rhombohedral MgMn2Cr2Se6 (space group R-3, No. 148); r2SCAN; energy of formation -1.0 eV per atom
tetragonal K2CuCdF6 (space group P4/mmm, No. 123); r2SCAN; energy of formation -2.5 eV per atom
rhombohedral Sc2O3 (space group R-3c, No. 167), spin polarization neglected; r2SCAN; energy of formation -3.8 eV per atom [measured: Sc2O3 (Ia-3): formation enthalpy = -1906.7 kJ/mol (298 K)]
orthorhombic RbBaGaBi2 (space group Cmc2_1, No. 36); r2SCAN; energy of formation -0.6 eV per atom
RuSi4P4 (space group P1); r²SCAN+rVV10; energy of formation -0.4 eV per atom
rhombohedral GaMoO3 (space group R-3, No. 148); r2SCAN; energy of formation -1.9 eV per atom
triclinic C5H7S2Br (space group P-1, No. 2); r²SCAN+D4; energy of formation -0.1 eV per atom
monoclinic MgH2SO4F2 (space group C2/c, No. 15); r²SCAN+rVV10; energy of formation -2.0 eV per atom
monoclinic KBPO4F (space group Cc, No. 9); r2SCAN; energy of formation -2.7 eV per atom
cubic CsNbF6 (space group Fm-3m, No. 225); HSE06; energy of formation -3.3 eV per atom
monoclinic Li2CO3 (space group Cm, No. 8); r²SCAN0; energy of formation -2.0 eV per atom [measured: Li2CO3 (C2/c): formation enthalpy = -289.7 kcal/mol (298 K)]
hexagonal BaSiO2Cl2 (space group P6_3/mmc, No. 194); r²SCAN+rVV10; energy of formation -3.0 eV per atom
monoclinic PdBi (space group C2/m, No. 12); r2SCAN; energy of formation -0.2 eV per atom
monoclinic CsNaLa2O4 (space group P2_1, No. 4); r²SCAN+rVV10; energy of formation -2.8 eV per atom
hexagonal MnInO3 (space group P6_3/mmc, No. 194); PBE; energy of formation -1.6 eV per atom
hexagonal BaTaSe3 (space group P6_3/mmc, No. 194); PBE; energy of formation -1.3 eV per atom